Ba2 Cd1 S3 (Pnma, no. 62), Se_S (site 1 of 3), 1 out of 24 / DFT-r2SCAN / lattice parameter a 8.995 Å / b lattice parameter 4.378 Å / lattice parameter c 17.40 Å / mean distance between the dopant and its 2 nearest neighbours 2.661 Å / relative change in mean atomic volume 0.496 %
yttrium orthoniobate (YNbO4) (P2/c, no. 13), (010) slab, film thickness 16.2 Å / DFT-PBEsol / valence band maximum below the vacuum level 7.07 eV
Al4 Ni2 Rh1 Ru1 (P4/mmm, no. 123), Cu_Ru, 1 out of 4 / TM (remark: doubtful: it includes the strain energy of another functional's geometry) / substitution energy 0.94 eV
Ge2 Mg3 (P43212, no. 96), (100) slab, film thickness 8.0 Å / DFT (LDA) / DOS within ~0.2 eV of EF 0.245 states/eV per atom
Be1 Cd2 Mg3 S3 Te3 (Cm, no. 8) / DFT-r2SCAN / CBM effective mass 0.24 m_e
Be1 S4 Zn3 (I-42m, no. 121), (100) slab, film thickness 7.8 Å / DFT-HSE06 / calculated band gap 2.08 eV
Pt3 Se4 Te2, vanadium on the Pt site (next to 3 Se and 3 Te) in a sheet, 1 out of 9 / HISS (remark: doubtful) / valence band maximum below the vacuum level 5.38 eV
Ga1 In2 Te3 (I4/mmm, no. 139), (100) slab, film thickness 6.4 Å / DFT-PBEsol / surface energy γ 0.42 J/m^2
CaMg2LaAg4 (R-3m), neutral Ag vacancy (14-fold site), 32-atom cell / vdW-DF2 / DOS within ~0.4 eV of EF 0.601 states/eV per atom
Ni1 Pd3 Se8 (C2/m, no. 12), Cl_Se (site 2 of 3), 1 out of 24 / r2SCAN+rVV10 / DOS within ~0.4 eV of EF 0.411 states/eV per atom
Ge1 Pt2 (I4/mmm, no. 139) / DFT-HSE06 / DOS within ~0.4 eV of EF 0.227 states/eV per atom
Al6 Ga2 Sr1 (P4/mmm, no. 123), Si_Al (site 2 of 3), 1 out of 24 / DFT-r2SCAN (remark: doubtful) / substitution energy 0.72 eV
Cs2KI3 (P-3m1), (11-20) surface, 10.5 Å film / HSE12s / calculated band gap 4.41 eV
Ca1 Ga3 Rh1 (I4mm, no. 107), (100) slab, film thickness 6.3 Å / DFT-r2SCAN / surface energy γ 1.04 J/m^2
BaCaZnAs2 (Cmc21), (110) surface, 12.5 Å film / DFT-PBEsol / surface energy γ 0.90 J/m^2
LiMnO2 (Fddd), neutral O interstitial, 32-atom cell, from the pure elements / DFT-HSE06 (remark: doubtful: it includes the strain energy of another functional's geometry) / defect formation enthalpy ΔHf 2.27 eV
In1 Zn3 (Cmcm, no. 63), (010) slab, film thickness 12.6 Å / DFT-PBEsol / surface energy γ 0.48 J/m^2
Br2 Ge1 I1 Rb1 (P21/m, no. 11), Te_I, 1 out of 6 / DFT-HSE06 / calculated energy gap between occupied and unoccupied states 0.000 eV
Ni3Cu7 (C2/m) / MACE-MPA-0 (machine-learned potential) / lowest zone-centre optic mode frequency (negative when imaginary) 97.33 cm-1
Cu1 K2 Na2 Pd1 S4 (Cm, no. 8) / AM05 / DOS within ~0.4 eV of EF 0.218 states/eV per atom
B1 Rb1 S3 (P21/c, no. 14), Cs_Rb, 1 out of 8 / DFT-PBEsol (remark: doubtful: the cell isn't fully relaxed) / substitution energy -0.14 eV
ordered Hf0.25Zr0.25Ti0.5N (P4/mmm, no. 123), neutral V_N (next to 4 Hf and 2 Ti), 32-atom supercell / DFT-HSE06 / DOS within ~0.4 eV of EF 0.345 states/eV per atom
LaTlSeTe (R3m), (11-20) surface, 6.7 Å film / DFT-HSE06 / calculated minimum direct band gap 1.895 eV
aragonite calcium carbonate (Pnma, no. 62), (001) slab, film thickness 4.0 Å / r2SCAN+D3(BJ) / valence band maximum below the vacuum level 5.72 eV